According to PBEsol, Au5CoSn6 in P-3m1 has an average volume per atom of 21 Å³/atom.

According to PBE, intermetallic Mn2FeCo3Ni6 in Pmm2 has an average volume per atom of 11 Å³/atom.